{"compound": "Si vacancy near the SiO2/Si(110) interface", "system": "depth 8.6 Å in Si (interface 1), site coordinated by 4 Si", "method": "TASK", "remark": "one site in one model; one charge is only metastable; the same calculation in HSE06 missed its lab check", "transition level above valence band of Si (+2/+1) [eV]": -0.43, "transition level above valence band of Si (+1/0) [eV]": -0.14}
{"compound": "reaction in which water breaks the Si-F bond of aqueous SiH3-F", "system": "associative reaction in pure water with 3 more waters included explicitly", "method": "ωB97M-V/SMD//B3LYP-D4", "remark": "this method missed its lab check", "Gibbs energy of the reactant complex relative to the separated reactants (25 °C) [kJ/mol]": 21.1, "Gibbs energy of the first intermediate relative to the separated reactants (adduct, 25 °C) [kJ/mol]": 17.0, "Gibbs energy of the second intermediate relative to the separated reactants (adduct, 25 °C) [kJ/mol]": 64.9, "Gibbs energy of the product complex relative to the separated reactants (25 °C) [kJ/mol]": 27.6}
{"compound": "bare ruthenium(0001)", "system": "reaction Ru(tmm)(CO)3 → Ru(tmm)(CO)2* + CO* (Ru(tmm)(CO)3 = tricarbonyl(trimethylenemethane)ruthenium) at a full inhibitor layer of pentanenitrile (bound by BuCN → C5H8N* + ½ H2; 2.5 per nm²), less one molecule per cell,, 1.57 nm² periodic slab model", "method": "rev-vdW-DF2//r2SCAN+rVV10", "remark": "not checked against measurements; the inhibitors move aside, over an unknown barrier", "reaction energy (from the separated reactants to the adsorbed products) [eV]": -2.77}
{"compound": "clean Si(100)-p(2×2) with buckled dimers", "system": "O atom (in CHO2; bonded to C, and to Si of the surface) of reacted HCOOH (split into CHO2 (on Si) and H (on Si)), coverage = 0.85/nm2", "method": "PBEsol ΔSCF on r2SCAN+rVV10 geometries", "remark": "not checked against measurements; other products may be lower", "core-level O 1s binding-energy shift (relative to O bonded to C in gaseous HCOOH) [eV]": -1.26}
{"compound": "the reaction CH3CH(CH3)NC(CH2)NC(CH3)CH3* → CH3CH(CH2)NC(CH2)NC(CH3)CH3* + H* on Ni/Si-terminated NiSi(111)", "method": "rev-vdW-DF2", "remark": "this method missed its lab check", "activation barrier from the adsorbed reactant [eV]": 1.75}
{"compound": "coherent epitaxial Pt layer on a one-monolayer-thick WSe2 sheet", "system": "film thickness of 3 monolayers", "method": "r2SCAN+rVV10", "work function [eV]": 4.90, "shortest distance from the first layer to substrate Se [Å]": 2.50, "Bader charge per atom of the first layer [e]": -0.09, "magnitude of the top layer's Hirshfeld spin moment per atom [μB]": 0.00, "top layer's d-band centre relative to the Fermi level [eV]": -2.07}
{"compound": "aqueous cleavage of the Si-Si bond of Si(BH3⁻)(SiH3)(OH)-SiH3 (a cluster model of silicon with boron) by water", "system": "model with 3 extra explicit waters, reacting directly in pure water without forming an adduct", "method": "r2SCAN-D4/SMD//B3LYP-D4", "remark": "this method missed its lab check", "Gibbs energy of the reactant complex relative to the separated reactants (25 °C) [kJ/mol]": 11.9, "Gibbs energy of the first transition state relative to the separated reactants (Si-O forms and Si-Si breaks, 25 °C) [kJ/mol]": 113.3, "Gibbs energy of the intermediate relative to the separated reactants (with the bond broken and a new group on the center, 25 °C) [kJ/mol]": 88.4, "Gibbs energy of the product complex relative to the separated reactants (25 °C) [kJ/mol]": -70.1}
{"compound": "NiAl (CsCl prototype), Σ5 (310)[001] symmetric tilt GB, P on Al site", "system": "optimal segregation site, A = 0.78 nm² per solute atom", "method": "r²SCAN", "shortest P-Ni distance from the solute [Å]": 2.24, "shortest P-Al distance from the solute [Å]": 2.43, "Voronoi volume of the P solute [Å³]": 11.9}
{"compound": "gas-phase reaction Ta(CH2SiMe3)Cl4 → TaCl4 + CH2SiMe3", "method": "PBE0-D3(BJ)", "bond dissociation enthalpy at 298 K [kJ/mol]": 245.4, "reaction entropy at 298 K and 1 bar [J/(mol K)]": 216}
{"compound": "TiO2 (anatase)", "system": "(001) epilayer, biaxial strain 0%, SG I41/amd, parent anatase axes, a ≤ b", "method": "LDA", "remark": "not checked against measurements", "lattice constant a [Å]": 3.742, "lattice constant b [Å]": 3.742, "lattice constant c [Å]": 9.461, "volume per formula unit [Å³]": 33.13}
{"compound": "fcc Rh Σ3(111)[1-10] symmetric tilt GB (coherent twin) with H solute", "system": "solute coverage 1.33 atoms/nm²", "method": "RPBE", "remark": "the same calculation in r2SCAN missed its lab check; the solute's site lies off the boundary plane", "segregation energy from its most stable site in bulk Rh (negative if bound) (most stable site) [eV]": 0.01}
{"compound": "the reaction cyclo[CH(O)CHCHCHCH]* + O* → cyclo[CCHCH(O)CHCH]* + OH* on Mo(321)", "method": "RPBE//rev-vdW-DF2", "activation barrier from the separately adsorbed reactants [eV]": 1.56}
{"compound": "gaseous CHClBr2", "system": "name: dibromochloromethane", "method": "ωB97X-D3(BJ)", "Hirshfeld charge on the C atom [e]": -0.03, "Hirshfeld charge on the H atom [e]": 0.07, "Hirshfeld charge on the Cl atom [e]": -0.02, "Hirshfeld charge on each Br atom [e]": -0.01}
{"compound": "gallium arsenide (GaAs)", "space_group": "F-43m, no. 216", "system": "uniaxial strain ⊥ (100), zero transverse strain", "method": "GGA-PBEsol", "true tensile stress (at 18% tensile strain) [GPa]": 14.7, "true tensile stress (at 21% tensile strain) [GPa]": 16.0, "true tensile stress (at 24% tensile strain) [GPa]": 17.0, "true tensile stress (at 27% tensile strain) [GPa]": 17.7, "true tensile stress (at 30% tensile strain) [GPa]": 18.2, "true tensile stress (at 33% tensile strain) [GPa]": 18.4}
{"compound": "TaN(100) (cubic, clean, distorted)", "system": "F atom (in C4F6; bonded to C; F-C 1.29 Å; one of 2 alike) of reacted octafluorocyclobutane (split into C4F6 (on Ta) and 2 × F (on Ta)), coverage = 0.65/nm2", "method": "RPBE ΔSCF on r2SCAN+rVV10 geometries", "remark": "its lab check passed, but had no case like this; the thin slab distorts; the surface is metastable, as it has a lower form; the slab is probably too thin, so it may be 0.4 eV off; other products may be lower", "core-level F 1s binding energy (from the Fermi level, calibrated to one measured line) [eV]": 689.00}
{"compound": "gas-phase reaction Si(CH3)3(N(CH3)2) + C6H5OH → Si(CH3)3(OC6H5) + HN(CH3)2", "system": "second reactant: a molecular model of a phenolic hydroxyl; surface modeled: an oxidised carbon mask, or a resist", "method": "PW6B95-D3(BJ)//ωB97X-D3(BJ)", "remark": "not checked against measurements; part of the path wasn't followed, so the barrier may be higher", "activation enthalpy at 298 K (from separated reactants, singlet path) [kJ/mol]": 46.8}
{"compound": "Si0.5Ge0.5(100) (2×1) reconstruction with one H on each atom of the dimers", "system": "etch step (*Ge)SiF3 + HF(g) → *GeH + SiF4(g) (HF breaking the last Si-Ge back bond; once the site has reacted with 2 HF), four-coordinate silicon site, initial bond distances 1.58, 1.59 and 1.59 Å to fluorine and 2.37 Å to germanium, 1.22 nm² cell", "method": "r2SCAN+rVV10", "remark": "one random arrangement of the alloy", "Si-F distance at the transition state (a bond that the reaction forms) [Å]": 1.91, "Ge-H distance at the transition state (a bond that the reaction forms) [Å]": 1.86, "F-H distance at the transition state (a bond that the reaction breaks) [Å]": 1.18, "Si-Ge distance at the transition state (a bond that the reaction breaks) [Å]": 2.67, "lower bound on the transition state's imaginary frequency [cm-1]": 971}
{"compound": "β-silicon nitride", "space_group": "P63/m, no. 176", "system": "Os_Si defect, net spin moment: 1 μB for charge +1, 0 μB for charge 0", "method": "DD-r2SCAN + one-dimensional multiphonon theory with HSE06 coupling", "remark": "from an extrapolated curve; such values missed their lab check badly, and real capture can be far faster", "direct multiphonon capture cross-section at 300 K (hole capture at charge 0) [cm²]": 7.2e-23}
{"compound": "AlMe3 adsorbed on hydroxylated rutile SnO2(110), with 4.7 terminal OH and 4.7 bridging OH per nm²", "system": "non-dissociative adsorption, θ = 0.78 nm⁻²", "method": "HSE06-D3//r2SCAN+rVV10", "remark": "not checked against measurements; depends on the slab's thickness; at best metastable, as a reacted form is lower in r2SCAN+rVV10", "adsorption energy (against half a free Al2Me6 molecule) [eV]": -0.84}
{"compound": "La3Nb2N6", "space_group": "I4/mmm", "system": "r2SCAN structure", "method": "r2SCAN + Boltzmann transport with a constant relaxation time", "remark": "this method missed its lab check on Hall coefficients for a constant mean free path; so anisotropic that a polycrystal's value can lie far from the mean; numerically unsure, as it hardly conducts in one direction", "ordinary weak-field Hall coefficient at 295 K (negative if electron-like) (field along a) [×10⁻¹⁰ m³/C]": -5.15, "ordinary weak-field Hall coefficient at 295 K (negative if electron-like) (field along c) [×10⁻¹⁰ m³/C]": -11.9, "ordinary weak-field Hall coefficient at 295 K (negative if electron-like) (averaged over directions) [×10⁻¹⁰ m³/C]": -7.39}
{"compound": "indium gallium oxide (amorphous, 1 In per 1 Ga)", "system": "O atom (bonded to 2 In and 1 Ga; 3.87 Å from the defect) at interstitial H (charge -1; as a hydroxyl; nearest metals In at 2.6 Å, In at 2.7 Å, Ga at 2.8 Å, In at 2.8 Å and In at 3.0 Å)", "method": "HSE06 on r2SCAN geometries", "remark": "such values missed their lab check; a learned potential made the glass; the structure isn't a minimum in HSE06; metals trap two of the electrons, and in HSE06 such forms are almost never as stable as charge +1; includes a lasting rearrangement of the glass", "quadrupole coupling C_Q of ¹⁷O [MHz]": 4.96}
{"compound": "Zn in place of one Nb atom 0.7 Å below the Si-terminated NbSi2(10-12) surface", "method": "RPBE on rescaled rev-vdW-DF2 geometries", "remark": "the same calculation in rev-vdW-DF2 missed its lab check on pure metals", "substitution energy (Zn taken from solid Zn, Nb returned to solid Nb) [eV]": 1.65, "segregation energy (from the like site 4.1 Å deep, negative if this site is favored) [eV]": -1.92}
{"compound": "Si2N2O (amorphous)", "system": "one N2 molecule", "method": "r2SCAN on r2SCAN+rVV10 geometries", "remark": "not checked against measurements; a learned potential made the glass; for the intact gas, which may also react with the glass", "barrier to permeation (highest point of the easiest path through the glass, relative to the free gas, median over 5 cells) [eV]": 4.74, "barrier to diffusion (highest point of the easiest path through the glass, relative to the lowest site, median over 5 cells) [eV]": 3.82}
{"compound": "one Na atom on free-standing graphene with a trivacancy", "method": "r2SCAN+rVV10", "remark": "this method missed its lab check", "binding energy (at its deepest site, against the free atom, positive if bound) [eV]": 2.42, "energy relative to the free atom (at the transition state for passing through) [eV]": -0.65, "energy relative to bulk Na (at its deepest site) [eV]": -1.28, "energy relative to bulk Na (at the transition state for passing through) [eV]": 0.48, "energy relative to an adatom on the pristine sheet (at its deepest site) [eV]": -1.49, "energy relative to an adatom on the pristine sheet (at the transition state for passing through) [eV]": 0.27}
{"compound": "elementary step SiF3N(CH3)2* + * → SiF2N(CH3)2* + F* on C54-TiSi2(111) with Si termination", "method": "optB88-vdW//rev-vdW-DF2", "remark": "not checked against measurements", "reaction energy (each species adsorbed separately) [eV]": -0.30}
{"compound": "monoclinic HfO₂", "system": "technetium-for-hafnium substitution, net spin 0 μB at charge -3 and 1 μB at charge -4, in a metastable form at charge -3", "method": "HSE06 + one-dimensional multiphonon theory", "remark": "one charge is never the lowest (negative U); a lower electronic state was found; the repulsion is overstated; such values missed their lab check badly, and real capture can be far faster", "direct multiphonon capture cross-section at 300 K (electron capture at charge -3) [cm²]": 2.5e-22, "direct multiphonon capture cross-section at 150 K (electron capture at charge -3) [cm²]": 1.8e-24, "direct multiphonon capture cross-section at 450 K (electron capture at charge -3) [cm²]": 3.2e-21, "direct multiphonon capture coefficient at 300 K (electron capture at charge -3) [cm³/s]": 2.3e-15, "activation energy of the capture cross-section near 300 K (electron capture at charge -3) [eV]": 0.17}
{"compound": "dehydrated a-SiO2 surface carrying free OH groups (1.4 per nm²) alongside strained, exposed Si atoms", "system": "surface Si atom (bonded to 4 O, and to O of the adsorbate; 1.5 Å below the adsorbate-free surface's top heavy atom) beside intact adsorbed acetic acid, coverage = 0.69/nm2", "method": "PBEsol ΔSCF on r2SCAN+rVV10 geometries", "remark": "its lab check passed, but had no case like this; one small patch, and a learned potential made the glass; the surface is metastable, as it has a lower form; at best metastable, as a reacted form is lower", "core-level Si 2p3/2 binding energy (from the vacuum level of the adsorbate-free surface, calibrated to one measured line) [eV]": 109.41, "core-level Si 2p3/2 binding-energy shift (relative to the substrate's own line) [eV]": 0.83}
{"compound": "layered hexagonal AlN doped with 16.7 cat% Lu, held flat", "system": "epitaxially strained to the (0001) plane of the wurtzite phase at +3% biaxial strain, single Al40Lu8N48 SQS", "method": "r2SCAN+rVV10", "remark": "not checked against measurements", "energy relative to the wurtzite film [meV per formula unit]": 192.1}
{"compound": "4H-SiC (P63mc) with a substitutional Bi concentration of 3.0×10²¹/cm³ (6.25% of Si lattice sites)", "system": "neutral dopant in a periodic supercell, quasi-cubic site with 4 C neighbors, undoped r2SCAN lattice parameters, 3m site symmetry, without SOC", "method": "HSE06 on r2SCAN geometries", "remark": "not checked against measurements; another form is close in energy, and other methods may prefer it", "Fermi level above the conduction band edge (undoped host with as many electrons in rigid bands) [eV]": 0.547, "density of states at the Fermi level (undoped host with as many electrons in rigid bands) [per eV per cm³]": 1.1e+22}
{"compound": "gas-phase dissociation Sn(O)Me2⁺ → Sn(O)Me + CH3⁺", "method": "ωB97M-V//ωB97X-D3(BJ)", "remark": "not checked against measurements; the ion is at best metastable", "dissociation energy at 0 K [eV]": 3.92}
{"compound": "4H-silicon carbide", "space_group": "P63mc, no. 186", "system": "Pt_C defect, 4H, C(k) site, neutral charge state", "method": "GGA-PBEsol", "remark": "from a small supercell, whose images affect the defect strongly", "on-site force constant of Pt (softest direction) [eV/Å²]": 19.1, "on-site force constant of Pt (intermediate direction) [eV/Å²]": 19.2, "on-site force constant of Pt (stiffest direction) [eV/Å²]": 26.0}
{"compound": "amorphous indium gallium zinc oxide with an atomic ratio of In:Ga:Zn = 1:3:2", "system": "Zn atom (bonded to 4 O at 1.89 to 2.08 Å), defect-free, melt-quenched sample 2", "method": "r2SCAN with semicore states", "remark": "such values missed their lab check; a learned potential made the glass", "quadrupole coupling C_Q of ⁶⁷Zn [MHz]": 16.4}